Calculated properties

Formula; Space group; Functional; Result
tetragonal Cu2RhTi; No. 129; PBEsol; mean density of states in a window of roughly ±0.2 eV centred on E_F 0.666 states/eV per atom
tetragonal Al3CoRu2; No. 123; PBEsol; volume 12.6 Å³ per atom